Calculated properties

Formula & Space group & Case & lab value & Theory & Remark & ΔH$_{f}$ [eV/atom] \\
\hline
Heusler-type Mn$_{3}$Si & - & - & formation enthalpy = -103 kJ/mol, or -0.268 eV/atom (298 K) & r2SCAN+rVV10 & - & -0.13 \\
BeHgZnS$_{3}$ & Imm2 & - & - & PBEsol & - & -0.64 \\
ZrTiSi & P4/nmm & - & - & PBEsol & - & -0.50 \\
BaCdH$_{4}$F$_{8}$ & F222 & - & - & SevenNet-0+D3(BJ) (machine-learned potential) & - & -2.26 \\
NpP & Fm-3m & - & - & PBEsol & - & -0.68 \\
C12H8AgN5Se3 & C2 & - & - & rVV10 & - & 0.12 \\
SrLa$_{2}$Cu$_{3}$Ag$_{3}$ & P$\bar{6}$2m & - & - & r2SCAN & - & -0.19 \\
La$_{3}$PtGa$_{5}$ & P$\bar{6}$2m & - & - & PET-OMat-S (machine-learned potential) & - & -0.73 \\
TaV3Pd4 & Pmm2 & - & - & rSCAN & doubtful: it includes the strain energy of another functional's geometry & -0.24 \\
Mo$_{4}$Se$_{3}$ & R$\bar{3}$m & - & - & PBEsol & - & 0.05 \\
NbSn2SSe5 & P3m1 & - & - & r2SCAN+D3(BJ) & doubtful: it includes the strain energy of another functional's geometry & -0.60 \\
Sn3S2Te4 & P3m1 & - & - & MS-PBEl & doubtful: it includes the strain energy of another functional's geometry & -0.09 \\
LaPd$_{2}$Al$_{2}$ & P4/nmm & - & - & r2SCAN & - & -0.90 \\
PdCrS$_{4}$ & P2/m & - & - & r2SCAN+rVV10 & - & -0.55 \\
Eu$_{3}$Mg$_{4}$Y & P4/mmm & - & - & r2SCAN & - & -0.10 \\
Ta$_{2}$MnPd$_{9}$ & I4/mmm & I4/mmm atomic arrangement with 67% mixed pairs & - & PBEsol & not the ground state & -0.41 \\